First-principles data

formula & symmetry & case & theory & remark & result \\
\hline
Mg$_2$AgAlTe$_4$ & I$\bar{4}$2m, No. 121 & -1% isotropic strain within the (100) plane & BEEF-vdW & - & calculated band gap E$_g$ 1.72 eV \\
VSi4C5 & R3m & on the lattice of HfSi4C5 & DFT (PBEsol) & - & density of electronic states g(E) within roughly 0.2 eV on either side of the Fermi level 0.187 states/eV per atom; degree of spin polarisation around E$_F$ 57.93 %; largest local magnetic moment (spin contribution) 0.789 μ_B \\
SrLi$_2$Pd & Cmcm, No. 63 & - & PET-OMat-S (machine-learned potential) & - & isotropic shear modulus μ (Hill approximation) 15.57 GPa; Young's modulus (Voigt–Reuss–Hill average) 39.03 GPa; Poisson's ratio (Voigt–Reuss–Hill average) 0.254; longitudinal wave velocity of the polycrystalline aggregate 3.615 km s⁻¹; polycrystalline transverse sound velocity 2.077 km s⁻¹; Debye temperature from elastic wave velocities 238.4 K \\
BiInK$_{2}$I$_{6}$ & R3 & - & HSE06 hybrid DFT & - & average electron effective mass 0.38 m_e \\
Ag$_2$CdBr$_2$I$_2$ & P1, No. 1 & - & HSE06 hybrid DFT & - & bulk modulus B$_0$ 11 GPa \\
PbGe$_3$SSe$_3$ & Cm, No. 8 & [010] axis strained uniaxially by -1.5% & HSE06 hybrid DFT & - & calculated band gap E$_g$ 0.67 eV \\
C$_2$As$_2$F$_{12}$N$_2$Te$_4$ & P2$_1$/c, No. 14 & under an applied pressure of 2 GPa & DSH & - & calculated band gap E$_g$ 2.96 eV \\
Ta4V6GeSi & P-3m1 & -1% biaxial strain in the (0001) plane & r2SCAN meta-GGA & - & atomic volume 14.6 Å³ per atom \\
C$_5$FeO$_5$ & C2/c, No. 15 & - & rev-vdW-DF2 & - & calculated direct band gap 3.570 eV \\
Lu6AsS4 & Cmcm & - & SevenNet-l3i5 (machine-learned potential) & without LO-TO splitting & highest-frequency Γ mode without LO–TO splitting 301 cm⁻¹ \\
Co$_7$Al & Fm$\bar{3}$m, No. 225 & under biaxial strain of +1.6% in the (001) plane, other dimensions fixed & EAM (force field) & - & total energy per atom referenced to zero strain 5.699 meV per atom; average in-plane stress (σ$_{xx}$ + σ$_{yy}$)/2 (tensile > 0) 4.705 GPa \\
Tl$_2$VSCl$_5$ & I4mm, No. 107 & +2% isotropic strain within the (001) plane & r2SCAN meta-GGA & - & calculated direct band gap 0.925 eV \\
Si$_2$BGe & C2/m, No. 12 & - & DFT (PBEsol) & doubtful: a label or description may not fit the structure that was computed & E$_{form}$ 0.82 eV atom⁻¹ \\
Ti4NiAl5 & P4/mmm & - & MS1 & doubtful: it includes the strain energy of another functional's geometry & E$_{form}$ -0.49 eV atom⁻¹ \\
Ba$_2$SnIn & Cm, No. 8 & [100] axis strained uniaxially by -4.5% & r2SCAN meta-GGA & - & density of electronic states g(E) within roughly 0.2 eV on either side of the Fermi level 0.657 states/eV per atom; average band velocity magnitude at E$_F$ 3.665 10⁵ m/s; total energy per atom referenced to zero strain 11.18 meV per atom; uniaxial normal stress (compression negative) -1.616 GPa \\
MgTiP₂O₈ & C2/m, no. 12 & - & MACE-MPA-0 (machine-learned potential) & - & atomic volume 11.5 Å³ per atom \\
GaPd6Te & P4/mmm & - & r2SCAN meta-GGA & - & density ρ 11.08 g cm⁻³; average nearest-neighbor distance ⟨d$_{NN}$⟩ 2.756 Å; unit-cell parameter a 3.985 Å; c 7.891 Å; mean distance between the gallium site and the 12 closest atoms 2.762 Å \\
CaMg$_3$Ti$_4$N$_8$ & P1, No. 1 & - & r2SCAN meta-GGA & - & atomic volume 12.9 Å³ per atom \\
AgInGa$_5$ & P4/mmm, No. 123 & +1.2% isotropic strain within the (110) plane & DFT (PBEsol) & - & density of electronic states g(E) within roughly 0.2 eV on either side of the Fermi level 0.361 states/eV per atom; average in-plane stress (σ$_{xx}$ + σ$_{yy}$)/2 (tensile > 0) -0.098 GPa \\
Ru$_5$Co$_2$Ni$_5$ & C2/m, No. 12 & - & PET-OMat-S (machine-learned potential) & - & atomic volume 12.0 Å³ per atom \\
Ag2IrCl6 & R-3 & - & HSE06+D3(BJ) & - & E$_{form}$ -0.57 eV atom⁻¹ \\
AgSbH$_6$ & P4/mmm, No. 123 & P4/mmm atomic arrangement with 67% mixed pairs & DFT-LDA & - & density of electronic states g(E) within roughly 0.4 eV on either side of the Fermi level 0.145 states/eV per atom \\
CrGaF$_6$ & R$\bar{3}$, No. 148 & - & PBEsol+U & - & net magnetic moment μ 0.38 Bohr magnetons per atom \\
La$_4$GePTe$_2$ & Imma, No. 74 & Imma atomic arrangement with 46% mixed pairs & r2SCAN meta-GGA & - & E$_{form}$ -1.72 eV atom⁻¹ \\
In$_2$AlGa$_2$P$_4$As & Cm, No. 8 & [100] axis strained uniaxially by +1.2% & HSE06 hybrid DFT & - & calculated band gap E$_g$ 1.85 eV \\
TiMo$_4$Al & C2/m, No. 12 & - & DFT (PBEsol) & - & E$_{form}$ -0.14 eV atom⁻¹ \\
Al$_4$GeO$_4$ & Cmc2$_1$, No. 36 & - & r2SCAN meta-GGA & - & average electron effective mass 0.32 m_e \\
Fe5Sn & P-3m1 & - & DFT (PBEsol) & - & E$_{form}$ 0.03 eV atom⁻¹ \\
MgAg2SnSe4 & I-42m & - & r2SCAN meta-GGA & - & calculated band gap E$_g$ 0.44 eV \\
ordered Mg$_{0.25}$Zn$_{0.75}$Se & P3m1, No. 156 & - & PET-OMat-S (machine-learned potential) & - & atomic volume 24.4 Å³ per atom \\
MgZn$_2$SeTe$_2$ & P3m1, No. 156 & - & PET-OMAD-S (machine-learned potential) & - & bulk modulus B$_0$ 46 GPa \\
C2H12F6N2Si & C2/c & at 3 GPa & rVV10 & - & lowest q = 0 optical phonon frequency ν$_{opt}$ (minus sign if imaginary) 55.92 cm⁻¹ \\